Q: What does DFT-r2SCAN give for Pd₇SnGe₂ (Fmmm, No. 69)?
A: The unit-cell parameter a is 5.696 Å, the unit-cell parameter b is 5.698 Å and the c-axis lattice parameter is 19.97 Å.

Q: What does DFT-HSE06 give for Se substituting for Si (site 4 of 4) in SiO2 (C2) (12.5% Se)?
A: The theoretical largest Eg near the Fermi energy is 5.613 eV and the theoretical HOMO-LUMO energy gap ΔEHL is 5.613 eV.
As measured, undoped SiO2 (amorphous) has a band gap of 8.9 eV (approximate).

Q: What does DFT-HSE06 give for ordered Al₀.₂₅In₀.₇₅O (Amm2, No. 38)?
A: The cell volume per atom is 16.7 A^3/atom.

Task: estimate the DFT-HSE06 result for a neutral O vacancy (4-fold site) in HfVO4 (P2/c) (24-atom cell).
Answer: theoretical HOMO-LUMO energy gap ΔEHL 0.911 eV, net spin magnetic moment per cell 4 Bohr magnetons and largest atomic spin magnetic moment 1.547 Bohr magnetons

Q: What does PET-OMAD-S (machine-learned potential) give for W3SiGe5 (C2)?
A: The vt (polycrystal) is 3.091 km/s and the Debye temperature from elastic constants is 417.9 K.

Q: What does DFT-r2SCAN give for the (100) face of MgInAl (P4/nmm, No. 129) (10.8 Å thick film)?
A: The theoretical electronic band gap is 0.00 eV.

Task: estimate the DFT-r2SCAN result for a neutral Ga-site vacancy (VGa) in Mg₂AuGaSe₄ (I4̄2m, No. 121) (vs. pure elements, 32 atoms/cell).
Answer: formation enthalpy 3.90 eV

Task: estimate the MACE-MPA-0 (machine-learned potential) result for Ag substituting for Zr in Co2ZrSi2 (I4/mmm) (1 in 5).
Answer: substitution energy 3.72 eV